{"compound": "t-phase (P42/nmc) ZrO₂ with Mg dopants on 3.12% of cation sites and both compensating (1.56%) and uncompensated (1.56%) vacancies on the O sublattice", "system": "stress-free, Zr₃₁MgO₆₂ SQS supercell, one configuration", "method": "r2SCAN+rVV10", "mean Bader charge on Mg atoms [e]": 1.77, "mean Bader charge on Zr atoms [e]": 2.66, "mean Bader charge on O atoms [e]": -1.36}